melt-quenched amorphous InGaZnO4 (quench rate 3 K/ps), O atom (bonded to 2 Ga and 1 Zn; 3.87 Å from the defect) at interstitial H (charge +1; as a hydroxyl; nearest metals Zn at 2.4 Å, Zn at 2.5 Å, In at 2.7 Å, Ga at 2.7 Å and Zn at 2.8 Å) by DFT-r2SCAN (remark: not checked against measurements; a learned potential made the glass; includes a lasting rearrangement of the glass; without the cell's charged background, about 0.2 eV higher per unit of positive charge; with the core hole its sign may differ) → initial-state O 1s binding-energy shift (relative to its element's mean in the defect-free film) -0.07 eV, initial-state O 1s binding-energy shift (relative to the same atom without the defect) -0.10 eV
gas-phase formation of Sc(OOH)Cl2 and HCl from ScCl3 and H2O2 by protonolysis by collision-limit rate theory on ωB97M-V//ωB97X-D3(BJ) (remark: this method missed its lab check on rates; no saddle was found, and the real rate may be far lower) → log10 of an upper bound on the rate constant in cm³ molecule⁻¹ s⁻¹ (100 °C, high-pressure limit) -9.4, log10 of an upper bound on the rate constant in cm³ molecule⁻¹ s⁻¹ (200 °C, high-pressure limit) -9.3, log10 of an upper bound on the rate constant in cm³ molecule⁻¹ s⁻¹ (300 °C, high-pressure limit) -9.3, log10 of an upper bound on the rate constant in cm³ molecule⁻¹ s⁻¹ (400 °C, high-pressure limit) -9.3
an isolated pair of neutral K and Sr atoms, lowest electronic state found, classical scattering by the repulsive part of the potential, K striking Sr at rest, by laboratory energy by scalar-relativistic r2SCAN (remark: not checked against measurements) → nuclear stopping cross section (at 145 eV) 279 eV Å², nuclear stopping cross section (at 434 eV) 477 eV Å², nuclear stopping cross section (at 1446 eV) 764 eV Å², nuclear stopping cross section (at 4339 eV) 1100 eV Å²
a Si dangling bond (backed by two N and one O) near the interface of Si2N2O on Si(001), 3.4 Å into the amorphous Si2N2O from interface 2, total charge 0, reaction: Si-H + H2O → Si-OH + H2 by HSE06 + transition-state theory with a kT/h prefactor (remark: one path at one site in one model; not checked against measurements) → log10 of the zero-point-corrected forward rate per second (at 125 °C) -8.9, log10 of the zero-point-corrected forward rate per second (at 400 °C) 0.2, log10 of the zero-point-corrected reverse rate per second (at 125 °C) -17.1, log10 of the zero-point-corrected reverse rate per second (at 400 °C) -4.6
bixbyite diindium trioxide (Ia-3), W_In defect, C2 site of the In sublattice, net charge +3, 1x10^20 defects per cm^3, ignoring scattering by free electrons and holes by PBEsol (partly with r2SCAN force constants) + T-matrix and Boltzmann transport (remark: the same calculation in r2SCAN missed its lab check on dopants that give free carriers; the defect's scattering is probably a little low) → mean phonon-defect scattering rate (0.5 THz) 0.094 ns⁻¹, mean phonon-defect scattering rate (1 THz) 1.4 ns⁻¹, mean phonon-defect scattering rate (1.5 THz) 7.8 ns⁻¹, mean phonon-defect scattering rate (2 THz) 37 ns⁻¹, mean phonon-defect scattering rate (3 THz) 130 ns⁻¹, mean phonon-defect scattering rate (4 THz) 120 ns⁻¹
gas-phase dissociation GaBr3(thf)⁺ → GaBr2(thf) + Br⁺, thf: tetrahydrofuran by ωB97M-V//ωB97X-D3(BJ) (remark: not checked against measurements) → dissociation energy at 0 K 6.21 eV
elemental rhodium (Rh) (Fm-3m), free-standing 0.76 nm thick (100) film, slab of 4 atomic layers, ordered N adlayer (6.9 atoms/nm²) on the top surface, 300 K, transport along [001] by DFT-r2SCAN (remark: not checked against measurements; for the clean film: magnetic here, unlike the bulk, perhaps spuriously; for the clean film: functionals differ widely on its moments) → ratio to the clean film's ballistic conductance (along the same crystal direction) 0.766
elemental silicon (Si), H_i-Sn_Si complex, spin state with total moment 1 μB for defect charge 0 and 0 μB for defect charge -1 by r2SCAN + one-dimensional multiphonon theory with HSE06 coupling (remark: one charge is never the lowest (negative U); from an extrapolated curve; other routes probably dominate; such values missed their lab check badly, and real capture can be far faster) → direct multiphonon capture cross-section at 300 K (electron capture at charge 0) 4.7e-18 cm², direct multiphonon capture cross-section at 300 K (hole capture at charge -1) 8.2e-18 cm²
gaseous V(OH)3, name: trihydroxovanadium by ωB97M-V//ωB97X-D3(BJ) (remark: not checked against measurements) → vertical ionization energy 8.59 eV, adiabatic ionization energy 7.73 eV, vertical electron affinity 0.18 eV, adiabatic electron affinity 0.86 eV, anion vertical detachment energy 1.46 eV
short-circuited metal-ferroelectric-metal capacitor of P4mm BaTiO3(001) with SrO-terminated SrRuO3(001) as the metal, ferroelectric thickness 17 cation layers, TiO2 terminal planes, -2.2% strain along both in-plane axes, cubic perovskite SrRuO3 contacts strained to match the film, ideally abrupt interfaces, one domain by PBEsol on r2SCAN+rVV10 geometries (remark: the same calculation in r2SCAN+rVV10 missed its lab check; sensitive to spin; a band edge is near the Fermi level in r2SCAN+rVV10, so carriers may spill into the film; includes any change in the interface's bonding) → change in the electron barrier on polarization switching (pointing away from the electrode minus toward it) 1.14 eV
F loss from RuF(NH2)⁺ to give Ru(NH2)⁺ in the gas phase by ωB97M-V//ωB97X-D3(BJ) (remark: not checked against measurements) → dissociation energy at 0 K 3.53 eV
Hf0.5Zr0.5O2:Gd (Pca2₁, 6.25% cation-site substitution, 1.56% of O sites vacant for charge balance), (111) film, equibiaxial strain -3%, one SQS realization, cell contents Hf15Zr15Gd2O63 by r2SCAN+rVV10 → mean Bader charge of Gd 2.19 e, mean Bader charge of Hf 2.72 e, mean Bader charge of Zr 2.68 e, mean Bader charge of O -1.35 e
pristine CoSi2(111) with its top three atomic layers stacked Si/Co/Si, etch step Cl2(g) → 2 Cl (each on 1 Co and 1 Si) (Cl2 breaking its Cl-Cl bond), 1.10 nm² supercell by r2SCAN+rVV10 → zero-point correction to the adsorption energy before reaction 0.01 eV, zero-point correction to the reaction energy (from the separated reactants to the product) 0.04 eV
In2O3 (Ia-3) doped with zirconium to 9.5×10²⁰ cm⁻³ (3.12% of the indium sites), neutral dopant in a periodic supercell, site coordinated by 6 O, undoped r2SCAN lattice parameters, site symmetry 2, without SOC by HSE06 on r2SCAN geometries (remark: this method missed its lab check; another form is close in energy, and other methods may prefer it) → calculated change in the band gap on doping (between the host-like band edges) 0.013 eV
TiN(100) (clean surface), MoCl5 adsorbed on a full inhibitor layer of trimethoxy(phenyl)silane (bound by SiPh(OMe)3 → SiC8H11O2* + CH3O*; 1.1 per nm²), less one molecule per cell,, in-plane cell area 1.78 nm², pressure of the gas 10 Pa by transition-state theory on r2SCAN+rVV10 (remark: not checked against measurements; with estimated vibrations) → log10 of the equilibrium fractional coverage by the intact molecule, ignoring reactions (400 °C) 0.0
Ir(CH2CHCH2)(a) → Ir(a) + CH2CHCH2(a) on the IrAl(110) surface terminated by both Al and Ir by harmonic transition-state theory on rev-vdW-DF2 (remark: this method missed its lab check on barriers; DFT didn't follow the whole path) → log10 of the forward rate constant in s⁻¹ (200 °C) -2.5, log10 of the forward rate constant in s⁻¹ (300 °C) 0.1, log10 of the forward rate constant in s⁻¹ (400 °C) 2.0, log10 of the backward rate constant in s⁻¹ (300 °C, per site at unit coverages) 5.3
the reaction Mo(NH)(PF3)3* → MoN(PF3)3* + H* on Mo/N-terminated β-Mo2N(001) by harmonic transition-state theory on optB88-vdW//rev-vdW-DF2 (remark: the same calculation in rev-vdW-DF2 missed its lab check on barriers; the program warned about an electronic state) → log10 of the backward rate constant in s⁻¹ (300 °C, per site at unit coverages) 5.6
an isolated pair of neutral F and Kr atoms, lowest electronic state found, head-on collision, by centre-of-mass energy by scalar-relativistic ωB97M-V (remark: not checked against measurements) → distance of closest approach (at 1000 eV) 0.4355 Å, distance of closest approach (at 3000 eV) 0.2841 Å
a-Si3N4 with an areal density of 4.3 per nm² for NH2 and 4.3 per nm² for NH, reaction N-H* + Hf(MeCp)2Me(OMe) → N-Hf(MeCp)2Me* + MeOH (Hf(MeCp)2Me(OMe) = methoxo(methyl)bis(methylcyclopentadienyl)hafnium) at a full inhibitor layer of acetylacetone (enol) (bound by Hacac + NH2* → C5H7O2* + NH3; 3.4 per nm²), in-plane cell area 1.16 nm², pressure of the gas 10 Pa by transition-state theory on HSE06-D3(BJ)//r2SCAN+rVV10 (remark: not checked against measurements; from a constrained structure, not a true saddle; its edge-sharing tetrahedra may be unusually reactive; one patch of a glass that a learned potential made; the slab has a lower form; with estimated vibrations) → log10 of the rate constant of the reaction from the adsorbed state in s⁻¹ (250 °C) -73.7
adsorbed H atom on NH-precovered Mo(110), NH precoverage 12.5 × 10¹⁴ cm⁻², supercell area of 1.12 nm² by RPBE//rev-vdW-DF2 (remark: the same calculation in rev-vdW-DF2 missed its lab check on clean surfaces) → formation energy (against H2(g)) -0.21 eV, change in adsorption energy from the clean surface (positive if weaker) 0.37 eV
N(Si)2(Ga) dangling-bond defect near the interfaces of Si3N4 with the polar faces of GaN, 1.3 Å into the amorphous Si3N4 from interface 1, the Ga face, (0001), of GaN against Si3N4, total charge +1, reaction: N-H + H on an anion → bare N + H2 by DFT-HSE06 (remark: one path at one site in one model; the bonds that change differ from those named; the end is hardly a minimum; a lower spin state wasn't relaxed; not checked against measurements) → reaction energy (final less initial state) 5.26 eV
AlMe2Cl on clean Ni(100), molecular adsorbate, areal density 1.04 nm⁻² by r2SCAN+rVV10 (remark: at best metastable, as a reacted form is lower in r2SCAN+rVV10) → net Bader charge on the adsorbate 0.40 e, work function change on adsorption -0.13 eV, magnitude of the adsorbate's Hirshfeld spin moment 0.07 μB
the reaction IrCp(CO)2* + O* → IrCp(CO)* + CO2* on Ir(111) by r2SCAN+rVV10//rev-vdW-DF2 (remark: this method puts whole depositions too far uphill) → reaction energy (each species adsorbed separately) 0.57 eV
CHCHCHC(C)C* dissociation into CHCHCH* and CCC* on the Ni/Si-terminated NiSi(111) surface by r2SCAN+rVV10//rev-vdW-DF2 (remark: the same calculation in rev-vdW-DF2 missed its lab check) → activation barrier from the adsorbed reactant 0.81 eV